Calculated properties

PBEsol predicts that the band of the antisymmetric Si-H stretch of SiH3 bonded to Ge (2 modes per cell) at the reacting site after the step SiH3CH3(g) → SiH3* + CH3* (at the two atoms of one dimer (bare Ge and bare Ge)) on (2×1) Si(001) with H termination everywhere else (cell area 2.4 nm²) (remark: the product may have lower forms) has an average length of the stretching bonds of 1.499 angstrom.
rev-vdW-DF2 gives the band of the antisymmetric Si-Cl stretch of Cl bonded to Si (one mode per cell) at the reacting site after the step O-H* + SiHCl3 → O-SiHCl2* + HCl on amorphous SiO2 with 4.1 OH per nm² (1.5 nm² cell) (remark: one small patch, and a learned potential made the glass; the product may have lower forms) an average length of the stretching bonds of 2.053 angstrom.